Within optPBE-vdW, ordered HgSe₀.₂₅S₀.₂₅Te₀.₅ (C2) is found to have a formation energy referenced to the I-42d phases of Hg₂SeTe and Hg₂STe of 0.642 meV atom⁻¹.